CaAgAsO4 (Cmcm) by r²SCAN => average electron effective mass 0.39 m₀
Ti2CoCu (P4/mmm) by r²SCAN => net magnetic moment μ 0.02 μB per atom
Nb6RuPt (Pm-3) by r²SCAN => shortest Nb–Nb bond length 2.56 angstrom, NN Nb–Ru separation 2.88 angstrom, NN Nb–Pt separation 2.89 angstrom
K2Na2NpS4 (C2/m) by r²SCAN+rVV10 => centroid of the occupied S 3p PDOS (E_VBM = 0) -1.53 eV
BaCaGaGeN (P21/m) by r²SCAN => number of electrons in occupied 4s states per Ge atom 1.5, mean energy of the filled germanium 4s states measured from the Fermi level -8.08 eV, number of electrons in occupied 4p states per Ge atom 3.6, mean energy of the filled germanium 4p states measured from the Fermi level -1.87 eV, number of electrons in occupied 2p states per N atom 4.5, mean energy of the filled nitrogen 2p states measured from the Fermi level -2.61 eV
Tl2IrBr2Cl4 (C2/m) by HSE06 => largest magnitude of the magnetisation integrated over one Ir-centred atomic sphere 0.58 Bohr magnetons
Pb5(PO4)3Br (P63/m) by r²SCAN => EFG tensor eigenvalue Vzz for P 1.74 ×10²¹ V/m², EFG asymmetry parameter η at the P site 0.66, EFG tensor eigenvalue Vzz for Br 1.58 ×10²¹ V/m², EFG asymmetry parameter η at the Br site 0.00, magnitude of CQ(Br) 11.8 MHz, maximum bromine nuclear quadrupole resonance (NQR) frequency 5.90 MHz
HfNbSi2As2 (P4mm) by r²SCAN => calculated band gap 0.00 eV
Pb4PoS3 (Amm2) by r²SCAN+rVV10 shifted to the HSE06 gap => static refractive index n(0) 4.03, optical dielectric constant 16.2, index of refraction at 589 nm 5.35, Δn(λ → ∞) 0.064, birefringence Δn at 589 nm 0.422, direct absorption edge (α = 1 μm⁻¹) 1.08 eV
ordered ScIn0.2Al0.8 (P4/mmm) by r²SCAN => resistivity–mean free path product along the worst axis 39.0 ×10⁻¹⁶ Ω m²
Y2Pt4Zn3 (Cmce) by r²SCAN => mean Bader charge on yttrium atoms 1.83 e, mean Bader charge on platinum atoms -1.18 e, mean Bader charge on zinc atoms 0.36 e
LaRhPdGe2 (P4/nmm) by r²SCAN => formation enthalpy -0.93 eV atom⁻¹
ordered Ta0.5Nb0.5W (F-43m) by r²SCAN => density of states at the Fermi level 0.73 per eV per atom
Nb12Ge3As (Pmmm) by r²SCAN => interband ε2 at 3 eV 21, interband ε2 at 5 eV 11
TlAg2TaS4 (Ama2) by r²SCAN+rVV10 => energy above the convex hull 43 meV per atom, E_coh per atom 4.26 eV atom⁻¹, mass density 5.69 g cm⁻³, energy of formation including the spin-orbit interaction -0.573 eV atom⁻¹
V2WRh9 (P4/mmm) by r²SCAN => width of the hyperbolic region 0.00 eV, average interband ε₂ between 800 and 2500 nm 63